First-principles data

Q: What does DFT (PBEsol) give for orthorhombic Ca<sub>2</sub>Al<sub>3</sub> intermetallic (space group Fdd2)?
A: The calculated band gap is 0.00 eV.

Q: What does r2SCAN+D3(BJ) give for monoclinic ordered Al<sub>2</sub>Se<sub>2.5</sub>S<sub>0.5</sub> (space group Cm)?
A: The calculated band gap is 2.41 eV.

Q: What does HSE06 hybrid DFT give for tetragonal Sr<sub>2</sub>PoS (space group P4/mmm)?
A: The calculated band gap is 2.57 eV.

Q: What does HSE12s give for the (010) surface of Sc2Te3 (space group P21/m) (10.1 Å film)?
A: The calculated band gap is 1.43 eV.

Task: estimate the DFT (PBEsol) result for orthorhombic barium strontium iridium oxide (BaSrIrO<sub>4</sub>) (space group Cmcm).
Answer: calculated band gap 0.00 eV

Q: What does HSE06 hybrid DFT give for the (10-11) surface of Ni2CuSn4 (space group R-3m) (10.7 Å film)?
A: The calculated band gap is 0.00 eV.

Task: estimate the HSE06 hybrid DFT result for the (010) surface of orthorhombic strontium lead selenide (SrPb<sub>4</sub>Se<sub>5</sub>) (space group Immm) (film 6.1 angstroms in thickness).
Answer: calculated band gap 1.85 eV

Task: estimate the HSE06 hybrid DFT result for the (010) surface of PdNiSn4 (space group P21/c) (3.5 Å film).
Answer: calculated band gap 0.00 eV

Q: What does HISS give for the (010) surface of La8Ag2Al (space group C2/m) (7.7 Å film)?
A: The calculated band gap is 0.00 eV.

Task: estimate the MGGAC result for trigonal Cd<sub>3</sub>STe<sub>2</sub> (space group P3m1).
Answer: calculated band gap 1.22 eV

Q: What does HSE06 hybrid DFT give for cubic Ag<sub>6</sub>BiPSe<sub>8</sub> (space group F-43m)?
A: The calculated band gap is 0.00 eV.

Task: estimate the HISS result for monoclinic Y<sub>8</sub>CoIr<sub>3</sub>Pd<sub>2</sub> intermetallic (space group Pm).
Answer: calculated band gap 0.00 eV